First-principles data

## tetragonal SrCuSb₂ in P4/nmm, tetragonal
DFT (r2SCAN) results
formation enthalpy: -0.6 eV atom⁻¹

## hexagonal ScAl₃O₃N₂ in P6₃/mmc, hexagonal
DFT (r2SCAN) results
formation enthalpy: -2.7 eV atom⁻¹